Simulation summary

Cu$_2$In$_3$Ga (space group P-4m2, no. 115), neutral O interstitial, relative to the pure elements, supercell of 24 atoms by PBEsol (remark: doubtful) -> ΔE$_f$ -1.20 eV
LuHCl, substitutional O on the H site in a sheet, 1/8 substitution by r2SCAN+rVV10 (remark: doubtful) -> energy of substitution -5.14 eV
In$_3$Al$_4$P$_6$As (space group Cm, no. 8), substitutional B on the Al site (site 3 of 4), 1/12 substitution by r²SCAN -> cell length a 13.19 angstrom, lattice parameter b 3.983 angstrom, lattice parameter c 12.02 angstrom, average nearest-neighbor distance at the 4-coordinate dopant site 2.108 angstrom, atomic volume change ΔΩ/Ω$_0$ -2.290 %
NaBi$_2$ (space group Fd-3m, no. 227), substitutional Pb on the Bi site, 1/16 substitution by SevenNet-l3i5 (machine-learned potential) -> energy of substitution -0.06 eV
TiCrAlC (space group P-6m2), (11-20) surface, 4.4 Å film by r2SCAN+rVV10 -> workfunction 3.74 eV
Al$_4$SbP$_3$ (space group P-43m, no. 215) by r²SCAN (remark: doubtful) -> static ε$_r$ 10.2
Mg$_5$GaSn (space group P4/mmm, no. 123), substitutional Cd on the Ga site, 1/8 substitution by LDA (remark: doubtful: it includes the strain energy of another functional's geometry) -> energy of substitution 0.37 eV
Y6BiSb2O6 (space group Fmmm) by r²SCAN -> calculated density 6.047 g/cm³, mean distance to the closest neighbouring atom 2.475 angstrom, cell length a 5.448 angstrom, lattice parameter b 13.35 angstrom, lattice parameter c 16.34 angstrom, average distance between Bi and its 20 nearest neighbours 3.714 angstrom